{"formula": "Ti8MnSn2", "sg": "Immm", "xc": "r2SCAN meta-GGA", "number of electrons in occupied 3d states per Ti atom": 3.0, "E_F-referenced center of mass of the occupied Ti 3d partial DOS [eV]": -1.54, "number of electrons in occupied 3d states per Mn atom": 6.0, "E_F-referenced center of mass of the occupied Mn 3d partial DOS [eV]": -2.05, "number of electrons in occupied 5s states per Sn atom": 1.4, "E_F-referenced center of mass of the occupied Sn 5s partial DOS [eV]": -8.40}
{"formula": "ScFeGa2", "sg": "Pnma", "xc": "r2SCAN meta-GGA", "number of electrons in occupied 3d states per Sc atom": 1.9, "E_F-referenced center of mass of the occupied Sc 3d partial DOS [eV]": -1.94, "number of electrons in occupied 3d states per Fe atom": 6.7, "E_F-referenced center of mass of the occupied Fe 3d partial DOS [eV]": -2.50, "number of electrons in occupied 4s states per Ga atom": 1.1, "E_F-referenced center of mass of the occupied Ga 4s partial DOS [eV]": -6.87}
{"formula": "MgCu5", "sg": "Cmmm", "xc": "r2SCAN meta-GGA", "number of electrons in occupied 3d states per Cu atom": 9.8, "E_F-referenced center of mass of the occupied Cu 3d partial DOS [eV]": -3.12}
{"formula": "NaYbNiWO6", "sg": "P21", "xc": "r²SCAN+U", "number of electrons in occupied 5d states per Yb atom": 1.1, "occupied Yb 5d band center relative to the valence band maximum [eV]": -3.31, "number of electrons in occupied 4f states per Yb atom": 13, "occupied Yb 4f band center relative to the valence band maximum [eV]": -1.39, "number of electrons in occupied 3d states per Ni atom": 8.2, "occupied Ni 3d band center relative to the valence band maximum [eV]": -2.45}
{"formula": "La3Ni4As4", "sg": "Immm", "xc": "r2SCAN meta-GGA", "number of electrons in occupied 5d states per La atom": 2.2, "number of electrons in occupied 4f states per La atom": 0.2, "E_F-referenced center of mass of the occupied La 4f partial DOS [eV]": -1.98, "number of electrons in occupied 3d states per Ni atom": 8.9, "E_F-referenced center of mass of the occupied Ni 3d partial DOS [eV]": -1.83, "number of electrons in occupied 4s states per As atom": 1.5}
{"formula": "Cu3Au2Zn2", "sg": "C2/m", "xc": "r2SCAN meta-GGA", "number of electrons in occupied 3d states per Cu atom": 9.8, "E_F-referenced center of mass of the occupied Cu 3d partial DOS [eV]": -2.89, "number of electrons in occupied 5d states per Au atom": 9.8, "E_F-referenced center of mass of the occupied Au 5d partial DOS [eV]": -5.01, "number of electrons in occupied 3d states per Zn atom": 10, "E_F-referenced center of mass of the occupied Zn 3d partial DOS [eV]": -7.85}
{"formula": "KTlGeSe3", "sg": "C2/m", "xc": "r²SCAN+rVV10", "number of electrons in occupied 3p states per K atom": 6.0, "occupied K 3p band center relative to the valence band maximum [eV]": -13.50, "number of electrons in occupied 6s states per Tl atom": 1.9, "occupied Tl 6s band center relative to the valence band maximum [eV]": -4.17, "number of electrons in occupied 6p states per Tl atom": 1.0, "number of electrons in occupied 4s states per Ge atom": 1.3}
{"formula": "Pd6PtGe2", "sg": "R-3m", "xc": "r2SCAN meta-GGA", "number of electrons in occupied 4p states per Ge atom": 2.7, "E_F-referenced center of mass of the occupied Ge 4p partial DOS [eV]": -4.43}
{"formula": "C11H13ClN2O5S", "sg": "P-1", "xc": "r²SCAN+rVV10", "number of electrons in occupied 2p states per C atom": 2.8, "occupied C 2p band center relative to the valence band maximum [eV]": -4.96, "number of electrons in occupied 1s states per H atom": 0.7, "occupied H 1s band center relative to the valence band maximum [eV]": -5.30, "number of electrons in occupied 2p states per O atom": 4.5, "occupied O 2p band center relative to the valence band maximum [eV]": -3.50}
{"formula": "ZnBeGe2N4", "sg": "I-4", "xc": "r2SCAN meta-GGA", "number of electrons in occupied 2p states per N atom": 4.4, "occupied N 2p band center relative to the valence band maximum [eV]": -3.19}
{"formula": "C22H34CoN2O20Zn", "sg": "P-1", "xc": "r²SCAN+U+rVV10", "number of electrons in occupied 3d states per Co atom": 7.2, "occupied Co 3d band center relative to the valence band maximum [eV]": -2.02, "number of electrons in occupied 2p states per C atom": 2.6, "occupied C 2p band center relative to the valence band maximum [eV]": -5.13, "number of electrons in occupied 2p states per O atom": 4.9, "occupied O 2p band center relative to the valence band maximum [eV]": -3.57}
{"formula": "KErSnI6", "sg": "P312", "xc": "r²SCAN+rVV10", "number of electrons in occupied 3p states per K atom": 6.0, "occupied K 3p band center relative to the valence band maximum [eV]": -13.30, "number of electrons in occupied 5d states per Er atom": 1.8, "number of electrons in occupied 5s states per Sn atom": 2.0, "occupied Sn 5s band center relative to the valence band maximum [eV]": -5.06, "number of electrons in occupied 5p states per Sn atom": 1.6}
{"formula": "C14H11N3O2S", "sg": "P-1", "xc": "r²SCAN+rVV10", "number of electrons in occupied 2p states per C atom": 2.7, "occupied C 2p band center relative to the valence band maximum [eV]": -5.20, "number of electrons in occupied 1s states per H atom": 0.7, "occupied H 1s band center relative to the valence band maximum [eV]": -5.95, "number of electrons in occupied 2p states per O atom": 4.1, "occupied O 2p band center relative to the valence band maximum [eV]": -5.28}
{"formula": "CaFeSnF6", "sg": "P42nm", "xc": "r²SCAN+U", "number of electrons in occupied 2p states per F atom": 5.7, "occupied F 2p band center relative to the valence band maximum [eV]": -4.92}
{"formula": "La2RhZn5", "sg": "Cmcm", "xc": "r2SCAN meta-GGA", "number of electrons in occupied 5d states per La atom": 2.6, "E_F-referenced center of mass of the occupied La 5d partial DOS [eV]": -2.13, "number of electrons in occupied 4f states per La atom": 0.2, "E_F-referenced center of mass of the occupied La 4f partial DOS [eV]": -1.42, "number of electrons in occupied 4d states per Rh atom": 8.5, "E_F-referenced center of mass of the occupied Rh 4d partial DOS [eV]": -2.03}
{"formula": "Rh6PtAl", "sg": "C2/m", "xc": "r2SCAN meta-GGA", "number of electrons in occupied 4d states per Rh atom": 8.2, "E_F-referenced center of mass of the occupied Rh 4d partial DOS [eV]": -2.96, "number of electrons in occupied 5d states per Pt atom": 8.8, "E_F-referenced center of mass of the occupied Pt 5d partial DOS [eV]": -3.83, "number of electrons in occupied 3p states per Al atom": 2.1, "E_F-referenced center of mass of the occupied Al 3p partial DOS [eV]": -4.10}
{"formula": "BaLaPd2Sn4", "sg": "Amm2", "xc": "r2SCAN meta-GGA", "number of electrons in occupied 5p states per Ba atom": 6.0, "E_F-referenced center of mass of the occupied Ba 5p partial DOS [eV]": -13.51, "number of electrons in occupied 5d states per La atom": 2.0, "E_F-referenced center of mass of the occupied La 5d partial DOS [eV]": -2.01, "number of electrons in occupied 4f states per La atom": 0.1, "E_F-referenced center of mass of the occupied La 4f partial DOS [eV]": -1.41}
{"formula": "Ni6Sn2B", "sg": "Fm-3m", "xc": "r2SCAN meta-GGA", "number of electrons in occupied 3d states per Ni atom": 8.9, "E_F-referenced center of mass of the occupied Ni 3d partial DOS [eV]": -2.18, "number of electrons in occupied 5s states per Sn atom": 1.4, "E_F-referenced center of mass of the occupied Sn 5s partial DOS [eV]": -8.69, "number of electrons in occupied 5p states per Sn atom": 2.9, "E_F-referenced center of mass of the occupied Sn 5p partial DOS [eV]": -4.53}
{"formula": "ZrFeAs", "sg": "I4/mmm", "xc": "r2SCAN meta-GGA", "number of electrons in occupied 4d states per Zr atom": 3.3, "E_F-referenced center of mass of the occupied Zr 4d partial DOS [eV]": -2.88, "number of electrons in occupied 3d states per Fe atom": 6.7, "E_F-referenced center of mass of the occupied Fe 3d partial DOS [eV]": -2.76, "number of electrons in occupied 4s states per As atom": 1.5, "E_F-referenced center of mass of the occupied As 4s partial DOS [eV]": -12.52}
{"formula": "Nb11W", "sg": "Immm", "xc": "r2SCAN meta-GGA", "number of electrons in occupied 4d states per Nb atom": 4.2, "E_F-referenced center of mass of the occupied Nb 4d partial DOS [eV]": -1.69, "number of electrons in occupied 5d states per W atom": 4.9, "E_F-referenced center of mass of the occupied W 5d partial DOS [eV]": -1.92}
{"formula": "Cs3Tl2Te4", "sg": "C2/c", "xc": "r²SCAN+rVV10", "number of electrons in occupied 5p states per Cs atom": 6.0, "E_F-referenced center of mass of the occupied Cs 5p partial DOS [eV]": -8.97, "number of electrons in occupied 6s states per Tl atom": 1.5, "E_F-referenced center of mass of the occupied Tl 6s partial DOS [eV]": -6.36, "number of electrons in occupied 6p states per Tl atom": 1.6, "number of electrons in occupied 5s states per Te atom": 1.8}
{"formula": "Fr2Li2HfPo4", "sg": "C222", "xc": "r²SCAN+rVV10", "number of electrons in occupied 5d states per Hf atom": 2.8, "occupied Hf 5d band center relative to the valence band maximum [eV]": -1.76, "number of electrons in occupied 6p states per Po atom": 4.8, "occupied Po 6p band center relative to the valence band maximum [eV]": -1.60}
{"formula": "LaCuGa11", "sg": "C2/m", "xc": "r2SCAN meta-GGA", "number of electrons in occupied 5d states per La atom": 2.1, "E_F-referenced center of mass of the occupied La 5d partial DOS [eV]": -2.73, "number of electrons in occupied 4f states per La atom": 0.2, "E_F-referenced center of mass of the occupied La 4f partial DOS [eV]": -1.19, "number of electrons in occupied 3d states per Cu atom": 9.7, "E_F-referenced center of mass of the occupied Cu 3d partial DOS [eV]": -3.80}
{"formula": "Te5Br2", "sg": "C2/c", "xc": "r²SCAN+rVV10", "number of electrons in occupied 5s states per Te atom": 1.9, "occupied Te 5s band center relative to the valence band maximum [eV]": -11.28, "number of electrons in occupied 5p states per Te atom": 3.9, "occupied Te 5p band center relative to the valence band maximum [eV]": -3.04, "number of electrons in occupied 4p states per Br atom": 5.4, "occupied Br 4p band center relative to the valence band maximum [eV]": -2.58}
{"formula": "C12H8INO2", "sg": "Fdd2", "xc": "r²SCAN+rVV10", "number of electrons in occupied 2p states per N atom": 1.9, "occupied N 2p band center relative to the valence band maximum [eV]": -8.29, "number of electrons in occupied 5p states per I atom": 4.9, "occupied I 5p band center relative to the valence band maximum [eV]": -1.49}
{"formula": "BiInS2", "sg": "C2/c", "xc": "r²SCAN+rVV10", "number of electrons in occupied 6s states per Bi atom": 1.9, "E_F-referenced center of mass of the occupied Bi 6s partial DOS [eV]": -10.68, "number of electrons in occupied 6p states per Bi atom": 2.7, "E_F-referenced center of mass of the occupied Bi 6p partial DOS [eV]": -2.63, "number of electrons in occupied 5s states per In atom": 0.9, "E_F-referenced center of mass of the occupied In 5s partial DOS [eV]": -6.86}
{"formula": "Nb2Ru3In", "sg": "P4/mmm", "xc": "r2SCAN meta-GGA", "number of electrons in occupied 4d states per Nb atom": 4.0, "E_F-referenced center of mass of the occupied Nb 4d partial DOS [eV]": -3.62, "number of electrons in occupied 4d states per Ru atom": 7.3, "E_F-referenced center of mass of the occupied Ru 4d partial DOS [eV]": -3.20, "number of electrons in occupied 5s states per In atom": 1.0, "E_F-referenced center of mass of the occupied In 5s partial DOS [eV]": -7.18}
{"formula": "RbPb2P5O15", "sg": "Pc", "xc": "r2SCAN meta-GGA", "number of electrons in occupied 4p states per Rb atom": 6.0, "occupied Rb 4p band center relative to the valence band maximum [eV]": -8.14, "number of electrons in occupied 6s states per Pb atom": 1.9, "occupied Pb 6s band center relative to the valence band maximum [eV]": -4.74, "number of electrons in occupied 6p states per Pb atom": 0.8, "occupied Pb 6p band center relative to the valence band maximum [eV]": -3.73}
{"formula": "Rh2In2Ga", "sg": "P4/mbm", "xc": "r2SCAN meta-GGA", "number of electrons in occupied 4d states per Rh atom": 8.5, "E_F-referenced center of mass of the occupied Rh 4d partial DOS [eV]": -2.78, "number of electrons in occupied 5s states per In atom": 1.0, "E_F-referenced center of mass of the occupied In 5s partial DOS [eV]": -6.51, "number of electrons in occupied 5p states per In atom": 2.0, "E_F-referenced center of mass of the occupied In 5p partial DOS [eV]": -4.04}
{"formula": "Pt7CuGe2", "sg": "I4/mmm", "xc": "r2SCAN meta-GGA", "number of electrons in occupied 4p states per Ge atom": 2.8, "E_F-referenced center of mass of the occupied Ge 4p partial DOS [eV]": -5.12}
{"formula": "Mg2Zr7", "sg": "P-31m", "xc": "r2SCAN meta-GGA", "number of electrons in occupied 4d states per Zr atom": 3.2, "E_F-referenced center of mass of the occupied Zr 4d partial DOS [eV]": -1.34}
{"formula": "Nd2NiGa12", "sg": "P4/nbm", "xc": "r2SCAN meta-GGA", "number of electrons in occupied 5d states per Nd atom": 2.2, "E_F-referenced center of mass of the occupied Nd 5d partial DOS [eV]": -2.75, "number of electrons in occupied 3d states per Ni atom": 8.9, "E_F-referenced center of mass of the occupied Ni 3d partial DOS [eV]": -2.38, "number of electrons in occupied 4s states per Ga atom": 1.0, "E_F-referenced center of mass of the occupied Ga 4s partial DOS [eV]": -6.74}